Computed values

| compound | system | method | remark | shortest unit-cell edge [Å] | intermediate lattice parameter [Å] | length of the longest cell axis [Å] | volume per f.u. [Å3] | maximum atomic displacement from ideal positions [Å] |
|---|---|---|---|---|---|---|---|---|
| anatase (TiO2)_16 containing 1 substitutional Te at Ti positions | SG C2, stress = 0 | r2SCAN+rVV10 | not checked against measurements | 3.797 | 3.797 | 9.619 | 34.67 | 0.22 |
| anatase TiO2 with 1 Te for Ti in 8 formula units | stress-free, space group Cm | r2SCAN+rVV10 | not checked against measurements | 3.813 | 3.834 | 9.768 | 35.67 | 0.33 |
| 8-formula-unit anatase TiO2 cell containing 2 substitutional Sc_Ti and 2 interstitial Li_i | lowest-energy configuration found, relaxed to zero stress, space group P-1 | r2SCAN+rVV10 | not checked against measurements | 3.882 | 3.909 | 9.493 | 36.01 | 0.31 |
| TiO2:Ta (anatase, 4 Ta in place of Ti plus 1 vacant Ti site per 12 f.u.) | lowest in energy of the arrangements tried, cell shape and volume relaxed, space group P1 | r2SCAN+rVV10 | not checked against measurements | 3.836 | 3.853 | 9.504 | 35.12 | 0.33 |
| CaSnO3 in the hexagonal 4H structure | space group P31c, zero stress | r2SCAN+rVV10 | not checked against measurements; the 4H hexagonal cell's phonons weren't tested | 5.591 | 5.591 | 9.962 | 67.42 | 1.17 |
| 16-formula-unit anatase TiO2 cell containing 1 substitutional N_O and 1 interstitial H_i | most stable configuration found, stress-free, Pm symmetry | r2SCAN+rVV10 | not checked against measurements | 3.772 | 3.785 | 9.540 | 34.05 | 0.42 |
| α-PbO2-type TiO2 with 1 Be and 2 Sb both substituting for Ti per 8 formula units | lowest in energy of the arrangements tried, cell shape and volume relaxed, space group P1 | r2SCAN+rVV10 | not checked against measurements; the α-PbO2-type cell is partly reconstructed; the α-PbO2-type cell's phonons weren't tested | 4.571 | 4.907 | 5.573 | 31.25 | 1.24 |
| SrHfO3 in the hexagonal 4H structure | space group P31c, zero stress | r2SCAN+rVV10 | not checked against measurements; the 4H hexagonal cell's phonons weren't tested | 5.852 | 5.852 | 9.989 | 74.07 | 0.93 |
| brookite TiO2:Lu (2 Lu_Ti + 1 V_O per 8 f.u.) | lowest-energy configuration found, relaxed to zero stress, space group P-1 | r2SCAN+rVV10 | not checked against measurements; the brookite cell is partly reconstructed; the brookite cell's phonons weren't tested | 5.059 | 5.202 | 10.089 | 32.86 | 1.11 |
| α-PbO2-type TiO2 co-doped with 1 Ba on Ti sites and 2 F on O sites in 8 formula units | lowest in energy of the arrangements tried, cell shape and volume relaxed, space group P1 | r2SCAN+rVV10 | not checked against measurements; the α-PbO2-type cell is partly reconstructed; the α-PbO2-type cell's phonons weren't tested | 4.928 | 5.007 | 6.049 | 36.35 | 1.00 |
| anatase polymorph of TiO2 with 1 O-site vacancy and substitution of 2 Ti by Al per 12 formula units | lowest-energy configuration found, relaxed to zero stress, space group C2/m | r2SCAN+rVV10 | not checked against measurements | 3.659 | 3.804 | 9.689 | 33.69 | 1.21 |
| wurtzite MgO with 2 Be for Mg in 16 formula units | most stable configuration found, stress-free, Pm symmetry | r2SCAN+rVV10 | not checked against measurements; the wurtzite cell's phonons weren't tested | 3.372 | 3.390 | 4.218 | 20.84 | 0.45 |
| α-PbO2-type TiO2 with 1 Ba for Ti and 1 O vacancy in 16 formula units | lowest arrangement found, stress-free, space group P1 | r2SCAN+rVV10 | not checked against measurements; the α-PbO2-type cell is partly reconstructed; the α-PbO2-type cell's phonons weren't tested | 4.588 | 4.994 | 5.505 | 31.53 | 1.23 |
| α-PbO2-type TiO2 with 1 Be and 1 W both substituting for Ti per 8 formula units | lowest in energy of the arrangements tried, cell shape and volume relaxed, space group P1 | r2SCAN+rVV10 | not checked against measurements; the α-PbO2-type cell is partly reconstructed; the α-PbO2-type cell's phonons weren't tested | 4.525 | 4.882 | 5.546 | 30.63 | 1.30 |
| α-PbO2-type TiO2 supercell (8 formula units) containing 1 C on the Ti sublattice | SG P1, stress = 0 | r2SCAN+rVV10 | not checked against measurements; the α-PbO2-type cell's phonons weren't tested | 4.599 | 4.886 | 5.498 | 30.88 | 1.17 |
| 8-formula-unit anatase TiO2 cell containing 2 substitutional Ga_Ti and 2 interstitial H_i | lowest in energy of the arrangements tried, cell shape and volume relaxed, space group P21 | r2SCAN+rVV10 | not checked against measurements | 3.745 | 3.745 | 9.683 | 33.94 | 0.59 |
| 8-formula-unit anatase TiO2 cell containing 1 substitutional Mg_Ti and 2 interstitial H_i | lowest in energy of the arrangements tried, cell shape and volume relaxed, space group P1 | r2SCAN+rVV10 | not checked against measurements | 3.767 | 3.768 | 9.629 | 34.17 | 0.57 |
| anatase polymorph of TiO2 with 1 O-site vacancy and substitution of 2 Ti by Gd per 16 formula units | lowest in energy of the arrangements tried, cell shape and volume relaxed, space group P1 | r2SCAN+rVV10 | not checked against measurements; the anatase cell is probably only metastable | 3.780 | 3.813 | 10.064 | 36.26 | 0.65 |
| 16-formula-unit anatase TiO2 cell containing 1 substitutional Al_Ti and 1 interstitial H_i | lowest in energy of the arrangements tried, cell shape and volume relaxed, space group P1 | r2SCAN+rVV10 | not checked against measurements | 3.769 | 3.775 | 9.498 | 33.79 | 0.37 |
| anatase polymorph of TiO2 with 1 O-site vacancy and substitution of 2 Ti by Nd per 12 formula units | lowest in energy of the arrangements tried, cell shape and volume relaxed, space group P1 | r2SCAN+rVV10 | not checked against measurements; the anatase cell is partly reconstructed | 3.534 | 3.648 | 11.217 | 35.86 | 1.39 |
| brookite TiO2 with 2 Er for Ti and 1 O vacancy in 16 formula units | lowest arrangement found, stress-free, space group P1 | r2SCAN+rVV10 | not checked against measurements; the brookite cell's phonons weren't tested | 5.209 | 5.529 | 9.403 | 33.85 | 0.48 |
| LaYO3 in the hexagonal 4H structure | stress-free, space group Cc | r2SCAN+rVV10 | not checked against measurements; the 4H hexagonal cell is probably only metastable; the 4H hexagonal cell is partly reconstructed; the 4H hexagonal cell's phonons weren't tested | 5.903 | 6.203 | 10.228 | 82.35 | 1.74 |
| ilmenite phase of SrZrO3 | space group R-3, zero stress | r2SCAN+rVV10 | not checked against measurements; the ilmenite-type cell's phonons weren't tested | 5.679 | 5.679 | 15.945 | 74.23 | 0.10 |